Calculated properties

Crystal	Symmetry	Case	Functional	Remark	Result
AuPt2	I4/mmm	-	PBEsol	-	near-Fermi-level density of states (DOS, window half-width ≈ 0.2 eV) 1.255 states/eV per atom; Fermi-surface average of vF 3.661 10⁵ m/s
GeNi2O4	Fd-3m	under an applied pressure of 16 GPa	PET-OMat-S (machine-learned potential)	without LO-TO splitting	highest-frequency Γ mode without LO–TO splitting 788 cm⁻¹
Hf3IrZr2	R-3m	-	SevenNet-l3i5 (machine-learned potential)	-	volume per atom 21.5 Å3/atom
C4CdN8Sr3	R-3m	-	r2SCAN	-	ρ_calc 3.445 g/cc; mean distance to the closest neighbouring atom 1.558 Å; lattice parameter along the a axis 7.733 Å; cell length c 14.95 Å; mean Cd–neighbor distance (6 nearest neighbors) 2.454 Å; mean Sr–neighbor distance (6 nearest neighbors) 2.605 Å
Au3CuMg2Y2	I4mm	-	HSE06	-	min. optical phonon freq. at Γ (imag. as negative) 37.40 cm⁻¹
ordered PbSnS0.5Se1.5	Pmm2	-0.75% uniaxial strain parallel to [010]	r2SCAN+SOC	-	ΔE vs. the undeformed cell 0.608 meV per atom; σ (uniaxial, tension positive) -0.947 GPa
Pt2Ge3S2Se3	R3m	at 0.5 GPa	r2SCAN	-	min. optical phonon freq. at Γ (imag. as negative) -64.68 cm⁻¹
AlMoNb2	Ama2	-	r2SCAN	-	ρ_calc 7.719 g/cc; mean distance to the closest neighbouring atom 2.616 Å; lattice parameter along the a axis 5.105 Å; unit-cell parameter b 7.195 Å; cell length c 7.233 Å; average of the 14 shortest interatomic distances from the Nb site 2.967 Å
HfO7Si2Sn	C2	-	MACE-MPA-0 (machine-learned potential)	-	volume per atom 13.1 Å3/atom
Ga2MnNi3	P-3m1	+0.75% (0001) biaxial strain	SevenNet-0 (machine-learned potential)	-	min. optical phonon freq. at Γ (imag. as negative) 74.96 cm⁻¹
Sc2Zr2Au	I4/mmm	-	HSE06	-	calculated Eg 0.00 eV
Ir2O8TiV	Immm	-	PBEsol	-	volume per atom 10.3 Å3/atom
PbTi	Cmcm	-	r2SCAN	-	min. optical phonon freq. at Γ (imag. as negative) 35.09 cm⁻¹
CaCo2O6	P-31m	using the CaIr2O6 cell parameters	PBEsol+SOC	-	net spin moment 0.44 μB/atom
AlAs3Ni4	P-6m2	-	HSE06	doubtful: it includes the strain energy of another functional's geometry	ΔHf -0.37 eV per atom
Ba2SSe	R-3m	-0.8% uniaxial strain along [0001]	HSE06	-	calculated Eg 2.95 eV
Co4FeMn3	Im-3m	-	r2SCAN	-	min. optical phonon freq. at Γ (imag. as negative) 187.6 cm⁻¹
Ca2MoInN	P4/mmm	-	PBEsol	-	ΔHf -0.41 eV per atom
GaO6PS	P312	-	PBEsol	-	min. optical phonon freq. at Γ (imag. as negative) -386.2 cm⁻¹
AlBa2NbO6	Fm-3m	-	HSE06	-	calculated Eg 4.46 eV
Li4P2Sr	R-3m	-	PBEsol	-	volume per atom 17.3 Å3/atom
TaZrMo4	F-43m	on the lattice of HfZrMo4	r2SCAN	-	mean distance to the closest neighbouring atom 2.827 Å; average of the 16 shortest interatomic distances from the Ta site 3.172 Å
BHf3P2Ru3	P-62m	-	PBEsol	-	bulk modulus K 240 GPa
Al2CoY	Cmcm	+0.5% uniaxial strain parallel to [100]	r2SCAN	-	maximum first-shell Al–neighbour separation r_max 2.768 Å; mean transverse strain ε_trans -0.171 %